Simulation summary

* orthorhombic Ba-Ca-Zn-Bi compound BaCaZnBi2 [Cmc2_1], (1 0 0) surface, 4.8 Å thin film: DFT-PBEsol surface energy 0.64 J/m²
* tetragonal titanium aluminide (TiAl) [I4_1/amd], Ti(Al)^0, 36 atoms per supercell: DFT-r2SCAN density of states within about 0.4 eV of the Fermi level 0.681 states/eV per atom
* tetragonal Ti-Mn-Cu compound Ti5Mn4Cu [P4/mmm], (1 1 0) surface, 8.4 Å thin film: DFT-PBEsol work function 4.57 eV
* tetragonal La-Sn-Bi compound LaSnBi2 [P4/mmm], He(i)^0, 32-atom cell, μi = μi(pure element): r2SCAN+SOC formation energy 1.31 eV
* SrMn2Sb2 [P-3m1], S substituting for Sb, 1 in 12: DFT-r2SCAN (remark: doubtful) net spin moment of the cell 0.306 μB, largest spin moment on one atom 4.352 μB
* trigonal lanthanum tin iodide La2SnI2 [P-3m1], atomically thin sheet, N = 2 layers: HSE06+D3 mean distance to the nearest neighbour 3.255 Å, height between the outermost atoms 18.57 Å, mean spacing of the layers 11.07 Å
* rhombohedral Sc-Pt-Ag-Zn compound Sc4Pt2AgZn [R-3m], (11-20) surface, 11.6 Å thin film: DFT-PBEsol density of states within about 0.2 eV of the Fermi level 0.736 states/eV per atom
* Ga8S8TeSe3 [Pmm2]: DFT-HSE06 formation energy -0.74 eV per atom